Relaxed structures from a DFT study of interstitial Mg at the perfect basal screw dislocation in AlN (P63mc)

They can include metastable forms and reference structures, such as a clean host or a free molecule. Learned potentials proposed many of the starting structures, and made any amorphous part.

The defect in the dipole's cell (Al288MgN288, charge -2), relaxed in r2SCAN:
577
Lattice="16.2484 -14.9327 1.5532 16.1962 14.9327 -1.5536 0 0 12.4276" pbc="T T T"
N 22.718 7.22 -0.701
Al 10.13 7.746 -0.58
Al 20.935 7.772 -0.493
N 20.929 9.675 -0.472
N 20.986 4.684 -0.353
Al 11.943 5.275 -0.366
N 11.927 7.168 -0.424
N 17.322 7.183 -0.358
N 15.525 9.662 -0.363
Al 11.928 10.232 -0.449
Al 17.321 10.251 -0.363
Al 17.341 5.284 -0.258
Al 15.53 7.766 -0.35
N 17.316 12.148 -0.304
Al 15.521 12.737 -0.284
N 15.54 4.692 -0.25
N 11.923 2.191 -0.132
Al 15.523 2.792 -0.07
N 17.291 2.197 -0.006
Al 20.955 2.749 0.024
Al 29.09 2.797 0.074
N 15.546 -0.296 0.168
Al 11.957 0.289 0.178
Al 17.337 0.299 0.182
N 25.595 2.1 0.19
N 3.774 2.189 0.165
N 17.348 -2.792 0.345
Al 15.563 -2.19 0.296
N 20.914 -0.355 0.33
N 11.972 -2.78 0.356
N 10.196 -0.307 0.353
Al 10.177 -2.197 0.486
Al 20.94 -2.225 0.473
N 22.577 2.064 0.525
Al 7.444 2.777 0.516
Al 25.495 5.306 0.486
N 10.183 -5.231 0.59
Al 22.702 0.254 0.576
N 7.442 4.67 0.588
Al 22.76 -4.688 0.682
N 22.744 -2.797 0.705
N 23.744 4.658 0.824
Al 23.658 7.77 0.805
Al 6.54 -4.694 0.886
N 6.52 -2.782 0.935
N 26.382 -5.296 0.951
Al 9.226 5.258 0.968
N 9.214 7.154 0.959
Al 26.387 -2.227 1.057
N 20.02 7.174 1.081
Al 12.831 7.76 1.136
N 12.831 9.65 1.115
Al 20.022 10.248 1.098
N 28.184 -2.815 1.182
Al 4.729 -2.211 1.153
N 26.423 -0.359 1.185
N 12.846 4.685 1.216
Al 20.049 5.267 1.193
N 14.625 7.177 1.205
Al 18.23 7.762 1.184
N 18.225 9.663 1.183
Al 14.623 10.249 1.189
Al 6.478 0.312 1.285
Al 28.179 0.283 1.341
N 9.175 2.182 1.254
N 18.24 4.693 1.306
Al 14.638 5.281 1.283
N 14.623 12.142 1.256
Al 18.218 12.734 1.255
N 4.716 -0.31 1.354
N 31.775 -0.299 1.398
Al 1.115 0.296 1.433
Al 12.834 2.791 1.409
N 14.613 2.198 1.495
Al 18.21 2.786 1.525
N 14.683 -12.738 1.612
N 19.953 2.175 1.608
N 28.233 2.185 1.617
Al 18.243 -12.143 1.665
N 12.868 -0.296 1.749
Al 14.65 0.298 1.701
Al 26.466 2.791 1.698
N 12.899 -10.234 1.835
N 18.264 -10.244 1.817
Al 14.681 -9.647 1.804
N 18.223 -0.311 1.765
Al 20.017 0.287 1.831
Al 4.682 2.796 1.763
Al 20.053 -9.651 1.924
N 14.678 -7.75 1.894
Al 12.884 -7.153 1.942
Al 18.26 -7.17 1.934
N 18.258 -5.281 1.945
Al 14.672 -4.675 1.916
N 14.664 -2.782 1.861
Al 12.872 -2.19 1.887
Al 18.251 -2.201 1.896
Al 9.221 0.267 1.898
N 6.433 2.164 1.929
N 20.054 -7.76 2.035
N 12.881 -5.259 1.975
Al 20.054 -4.699 2.041
N 20.032 -2.819 2.02
N 26.422 4.695 1.991
N 9.269 -7.722 2.091
N 9.24 -2.765 2.083
Mg 23.716 2.628 2.106
Al 6.507 5.257 2.131
Al 9.256 -4.668 2.154
N 23.7 -0.313 2.203
Al 23.668 -7.185 2.264
N 23.672 -5.289 2.256
Al 23.674 -2.2 2.278
N 7.464 -5.253 2.425
Al 22.751 5.253 2.434
N 22.739 7.161 2.378
Al 25.467 -4.701 2.489
Al 7.453 -2.194 2.475
Al 10.128 7.751 2.528
N 25.459 -2.815 2.574
N 10.157 4.673 2.569
Al 20.94 7.755 2.608
N 20.94 9.663 2.632
N 3.814 -2.786 2.708
N 7.499 -0.299 2.695
Al 25.472 0.277 2.713
Al 11.943 5.277 2.742
N 11.925 7.17 2.683
N 17.314 7.182 2.744
N 15.523 9.663 2.744
Al 11.923 10.242 2.659
Al 17.318 10.252 2.741
Al 29.075 -2.202 2.76
Al 10.151 2.789 2.798
N 20.96 4.675 2.76
Al 17.328 5.284 2.841
Al 15.524 7.768 2.756
N 17.313 12.149 2.801
Al 15.519 12.739 2.824
N 29.091 -0.309 2.889
N 15.532 4.691 2.855
N 2.021 -0.299 2.962
Al 3.803 0.302 2.954
Al 30.869 0.294 2.968
N 11.923 2.192 2.976
Al 15.517 2.792 3.033
N 17.286 2.196 3.093
Al 20.893 2.747 3.132
N 17.355 -12.74 3.196
Al 15.57 -12.142 3.184
N 25.478 2.172 3.156
Al 29.103 2.799 3.183
N 15.582 -10.243 3.342
N 15.546 -0.295 3.276
Al 11.958 0.292 3.285
Al 17.336 0.299 3.29
N 3.776 2.192 3.273
Al 17.366 -9.651 3.379
Al 11.997 -9.634 3.414
Al 15.574 -7.159 3.45
Al 15.563 -2.189 3.404
N 20.893 -0.361 3.438
N 20.961 -10.24 3.476
N 17.365 -7.757 3.477
N 11.978 -7.734 3.498
N 15.57 -5.266 3.47
Al 11.973 -4.675 3.533
Al 17.364 -4.679 3.491
N 11.968 -2.783 3.463
N 17.351 -2.789 3.455
N 10.197 -0.3 3.459
N 22.521 2.035 3.522
Al 10.177 -7.15 3.636
Al 20.964 -7.173 3.61
N 20.967 -5.28 3.613
Al 10.179 -2.185 3.592
Al 20.933 -2.227 3.582
Al 7.444 2.779 3.623
Al 25.455 5.283 3.595
N 10.179 -5.25 3.687
Al 22.675 0.227 3.678
N 7.442 4.672 3.695
N 22.755 -7.78 3.789
Al 22.761 -4.682 3.791
N 22.742 -2.787 3.812
Al 23.655 7.8 3.887
Al 6.535 -4.663 3.993
N 6.517 -2.765 4.04
N 23.688 4.633 3.985
N 26.379 -5.29 4.058
Al 9.226 5.26 4.075
N 9.214 7.156 4.065
Al 26.376 -2.201 4.157
N 20.005 7.188 4.176
Al 12.829 7.765 4.242
N 12.828 9.657 4.221
Al 20.017 10.255 4.198
N 28.171 -2.8 4.29
Al 4.726 -2.201 4.258
N 26.399 -0.317 4.272
N 12.845 4.686 4.324
Al 20.01 5.286 4.296
N 14.622 7.179 4.312
Al 18.217 7.77 4.284
N 18.22 9.669 4.286
Al 14.619 10.254 4.295
Al 6.479 0.316 4.393
Al 28.167 0.293 4.444
N 9.175 2.184 4.362
N 18.215 4.699 4.408
Al 14.637 5.283 4.391
N 14.616 12.149 4.361
Al 18.215 12.738 4.361
N 4.716 -0.304 4.461
N 31.773 -0.297 4.508
Al 1.113 0.298 4.54
Al 12.835 2.792 4.517
N 14.614 2.199 4.604
Al 18.182 2.795 4.629
N 14.686 -12.739 4.721
N 19.923 2.194 4.705
N 28.184 2.198 4.697
Al 23.645 2.709 4.748
Al 26.419 2.828 4.706
Al 18.247 -12.141 4.776
Al 14.65 0.299 4.809
N 12.906 -10.233 4.937
N 18.267 -10.243 4.926
Al 14.686 -9.643 4.909
N 12.869 -0.294 4.855
N 18.227 -0.303 4.876
Al 20.019 0.307 4.947
Al 4.682 2.797 4.871
Al 20.054 -9.649 5.031
N 14.677 -7.746 4.998
Al 18.263 -7.165 5.042
Al 12.884 -7.147 5.043
Al 14.673 -4.672 5.022
N 14.664 -2.779 4.968
Al 12.873 -2.188 4.993
Al 18.253 -2.193 5.007
Al 9.221 0.27 5.007
N 6.433 2.167 5.036
N 20.055 -7.76 5.141
N 12.882 -5.255 5.077
N 18.262 -5.274 5.053
N 20.039 -2.799 5.141
N 26.423 4.721 5.075
N 9.252 -7.734 5.194
Al 9.258 -4.654 5.248
Al 20.058 -4.686 5.155
N 9.242 -2.755 5.184
Al 6.508 5.258 5.239
N 23.671 -0.293 5.303
Al 23.669 -7.181 5.371
N 23.673 -5.285 5.362
Al 23.661 -2.181 5.394
N 22.7 7.272 5.43
N 7.468 -5.234 5.511
Al 22.692 5.383 5.466
Al 25.464 -4.686 5.594
Al 7.453 -2.189 5.584
Al 10.128 7.755 5.633
N 25.452 -2.795 5.674
N 10.157 4.674 5.676
Al 20.911 7.795 5.707
N 20.922 9.692 5.738
N 3.811 -2.781 5.808
N 7.499 -0.295 5.802
Al 25.424 0.307 5.792
N 20.926 4.735 5.849
Al 11.943 5.278 5.849
N 11.924 7.171 5.789
N 15.52 9.668 5.849
Al 11.919 10.25 5.764
Al 17.315 10.258 5.847
Al 29.068 -2.187 5.867
Al 10.152 2.789 5.906
N 17.312 7.188 5.852
Al 15.522 7.772 5.863
N 17.31 12.154 5.906
Al 15.515 12.745 5.928
N 29.078 -0.292 5.991
N 15.531 4.693 5.963
Al 17.325 5.291 5.955
N 2.019 -0.296 6.069
Al 3.802 0.304 6.062
Al 30.858 0.304 6.073
N 11.924 2.193 6.084
N 25.31 2.247 6.079
Al 15.517 2.795 6.145
N 17.287 2.203 6.207
Al 20.864 2.821 6.198
N 17.352 -12.738 6.304
Al 15.567 -12.138 6.295
N 22.588 2.227 6.296
Al 29.062 2.818 6.279
N 15.582 -10.239 6.448
N 15.547 -0.292 6.383
Al 11.958 0.292 6.393
Al 17.338 0.305 6.401
N 3.774 2.193 6.38
Al 11.996 -9.618 6.508
Al 17.367 -9.648 6.486
Al 15.563 -2.187 6.511
N 20.961 -10.239 6.584
N 17.365 -7.755 6.581
N 11.98 -7.72 6.595
Al 15.574 -7.156 6.555
N 15.57 -5.264 6.575
Al 11.977 -4.667 6.636
Al 17.364 -4.675 6.599
N 11.972 -2.777 6.569
N 17.35 -2.785 6.562
N 10.197 -0.3 6.566
N 20.946 -0.294 6.551
Al 20.965 -7.176 6.716
Al 10.184 -7.122 6.722
N 20.969 -5.286 6.717
Al 10.18 -2.186 6.7
Al 20.956 -2.184 6.697
Al 7.444 2.777 6.73
Al 25.491 5.39 6.67
N 10.182 -5.228 6.776
Al 22.72 0.386 6.788
N 7.442 4.671 6.802
N 22.756 -7.78 6.895
Al 22.759 -4.68 6.897
N 22.743 -2.791 6.919
N 23.682 4.996 6.931
Al 23.649 7.784 6.983
Al 6.533 -4.671 7.1
N 6.516 -2.767 7.144
N 26.378 -5.285 7.161
Al 9.226 5.26 7.182
N 9.214 7.156 7.171
Al 26.37 -2.176 7.255
N 26.381 -0.282 7.343
Al 23.79 3.143 7.282
N 20.001 7.208 7.286
Al 12.831 7.763 7.347
N 12.83 9.654 7.321
Al 20.011 10.265 7.31
N 28.164 -2.789 7.394
Al 4.725 -2.204 7.363
N 12.847 4.686 7.431
Al 20.021 5.309 7.416
N 14.624 7.179 7.421
Al 18.214 7.778 7.394
N 18.214 9.676 7.393
Al 14.618 10.257 7.402
Al 6.478 0.313 7.501
Al 28.146 0.332 7.545
N 9.174 2.182 7.469
N 18.225 4.705 7.517
Al 14.639 5.283 7.502
N 14.615 12.153 7.466
Al 18.213 12.741 7.468
N 4.715 -0.306 7.566
N 31.766 -0.29 7.611
Al 1.108 0.301 7.646
Al 12.836 2.792 7.626
N 14.616 2.201 7.714
Al 18.206 2.8 7.737
N 14.658 -12.729 7.819
N 19.962 2.21 7.794
N 28.133 2.234 7.776
Al 18.243 -12.139 7.884
Al 14.651 0.301 7.917
Al 26.301 2.847 7.908
N 12.898 -10.216 8.033
N 18.265 -10.242 8.033
Al 14.681 -9.639 8.013
N 12.87 -0.293 7.962
N 18.239 -0.297 7.978
Al 4.682 2.795 7.978
Al 20.053 -9.65 8.138
N 14.677 -7.743 8.102
Al 18.262 -7.167 8.148
Al 12.884 -7.144 8.149
Al 14.673 -4.671 8.129
N 14.665 -2.778 8.075
Al 12.874 -2.186 8.1
Al 18.26 -2.19 8.111
Al 9.22 0.264 8.116
Al 20.04 0.315 8.066
N 6.433 2.165 8.144
N 20.054 -7.761 8.247
N 12.881 -5.251 8.182
N 18.261 -5.277 8.158
N 20.04 -2.809 8.228
N 26.403 4.762 8.177
N 9.286 -7.653 8.287
Al 20.057 -4.69 8.252
N 9.242 -2.758 8.289
Al 6.507 5.256 8.345
Al 9.257 -4.662 8.354
N 23.698 -0.289 8.396
Al 23.67 -7.182 8.477
N 23.675 -5.286 8.467
Al 23.665 -2.172 8.488
N 22.691 7.296 8.541
N 7.467 -5.234 8.616
Al 22.737 5.39 8.582
Al 25.465 -4.683 8.697
Al 7.451 -2.201 8.693
Al 10.128 7.752 8.738
N 25.46 -2.791 8.777
N 10.157 4.673 8.783
Al 20.916 7.802 8.815
N 20.915 9.698 8.848
N 3.808 -2.773 8.917
N 7.497 -0.302 8.911
N 11.925 7.171 8.896
Al 11.928 10.235 8.871
Al 29.063 -2.182 8.971
Al 25.477 0.265 8.951
Al 10.151 2.788 9.011
N 20.958 4.723 8.951
Al 11.943 5.277 8.956
N 17.318 7.188 8.963
Al 15.527 7.77 8.971
N 15.522 9.666 8.955
Al 17.316 10.256 8.957
N 17.312 12.154 9.015
Al 15.516 12.743 9.034
N 29.066 -0.282 9.088
N 15.539 4.692 9.072
Al 17.337 5.289 9.066
N 2.016 -0.294 9.174
Al 3.801 0.299 9.169
Al 30.851 0.306 9.177
N 11.923 2.191 9.19
N 17.304 2.203 9.314
Al 15.529 2.793 9.251
Al 20.901 2.793 9.333
N 17.341 -12.735 9.408
Al 15.55 -12.137 9.396
N 25.703 2.043 9.445
Al 29.034 2.801 9.385
N 15.552 -0.292 9.488
Al 11.957 0.288 9.5
Al 17.345 0.303 9.505
N 3.772 2.191 9.486
N 15.575 -10.239 9.553
Al 17.361 -9.65 9.592
Al 11.991 -9.621 9.616
Al 15.566 -2.187 9.617
N 22.464 2.031 9.632
N 20.961 -10.241 9.691
N 17.362 -7.758 9.688
N 11.99 -7.717 9.702
Al 15.57 -7.159 9.663
N 15.569 -5.266 9.683
Al 11.979 -4.663 9.746
Al 17.363 -4.679 9.704
N 11.974 -2.774 9.676
N 17.353 -2.788 9.665
N 20.904 -0.37 9.656
N 10.196 -0.307 9.675
Al 23.98 3.013 9.689
Al 20.964 -7.176 9.821
Al 10.2 -7.101 9.834
N 20.968 -5.285 9.822
Al 10.177 -2.197 9.81
Al 20.941 -2.224 9.799
Al 7.443 2.776 9.837
Al 25.506 5.404 9.799
N 10.186 -5.212 9.89
Al 22.697 0.29 9.892
N 7.442 4.67 9.909
N 22.755 -7.782 10.001
Al 22.762 -4.683 10.002
N 22.748 -2.793 10.023
N 23.71 5.084 10.079
Al 23.655 7.701 10.111
Al 6.538 -4.699 10.215
N 26.379 -5.287 10.266
N 6.519 -2.782 10.255
Al 9.226 5.259 10.288
N 9.214 7.155 10.277
Al 26.385 -2.231 10.382
N 20.02 7.194 10.401
N 12.834 9.647 10.433
Al 20.016 10.258 10.422
N 28.184 -2.814 10.501
Al 4.729 -2.212 10.473
N 26.416 -0.378 10.513
N 12.848 4.685 10.537
Al 20.054 5.287 10.522
N 14.627 7.176 10.527
Al 12.833 7.758 10.456
Al 18.228 7.768 10.504
N 18.219 9.669 10.502
Al 14.623 10.25 10.51
Al 6.478 0.309 10.607
N 9.174 2.181 10.575
N 18.244 4.702 10.628
Al 14.642 5.28 10.607
N 14.624 12.144 10.575
Al 18.216 12.738 10.576
N 4.715 -0.31 10.673
N 31.767 -0.292 10.713
Al 28.154 0.308 10.665
Al 12.837 2.79 10.73
Al 1.109 0.299 10.751
N 14.619 2.2 10.817
N 14.646 -12.729 10.921
N 19.952 2.19 10.943
N 28.2 2.206 10.946
Al 18.213 2.794 10.857
Al 18.241 -12.141 10.987
Al 14.652 0.3 11.022
Al 26.371 2.794 11.022
N 12.886 -10.228 11.143
N 18.263 -10.243 11.138
Al 14.671 -9.648 11.121
N 12.871 -0.293 11.07
N 18.229 -0.307 11.088
Al 4.682 2.794 11.084
Al 20.052 -9.651 11.244
N 14.675 -7.749 11.212
Al 14.671 -4.674 11.236
N 14.665 -2.78 11.181
Al 12.874 -2.187 11.208
Al 18.255 -2.197 11.218
Al 9.22 0.263 11.221
Al 20.03 0.298 11.152
Al 18.259 -7.171 11.255
Al 12.881 -7.149 11.261
N 12.879 -5.255 11.294
N 18.257 -5.282 11.265
N 20.034 -2.823 11.344
N 6.433 2.163 11.25
N 26.415 4.725 11.301
N 20.053 -7.761 11.354
N 9.316 -7.642 11.4
Al 20.054 -4.701 11.362
N 9.239 -2.773 11.403
Al 9.249 -4.686 11.473
N 23.705 -0.312 11.528
Al 6.507 5.254 11.452
Al 23.668 -7.187 11.583
N 23.671 -5.294 11.575
Al 23.673 -2.195 11.6
N 7.462 -5.275 11.74
Al 22.776 5.306 11.723
Al 25.464 -4.706 11.81
Al 7.452 -2.204 11.798
N 25.457 -2.824 11.899
N 10.157 4.673 11.889
N 3.81 -2.779 12.029
N 7.497 -0.304 12.017
Al 29.074 -2.198 12.078
Al 25.481 0.246 12.054
Al 10.151 2.787 12.117
Al 23.94 2.874 12.087
N 29.089 -0.305 12.203
N 2.017 -0.296 12.28
Al 3.803 0.298 12.275
Al 30.865 0.297 12.286
N 17.344 -12.737 12.512
Al 15.552 -12.142 12.497
N 15.573 -10.242 12.659
Al 17.36 -9.653 12.698
Al 11.994 -9.636 12.734
N 20.96 -10.241 12.797
N 17.361 -7.76 12.796
N 11.988 -7.73 12.821
Al 15.569 -7.162 12.77
N 15.567 -5.269 12.79
Al 17.361 -4.682 12.81
Al 20.964 -7.18 12.929
N 20.967 -5.29 12.931
Al 11.976 -4.671 12.856
Al 10.194 -7.125 12.962
N 22.755 -7.784 13.109
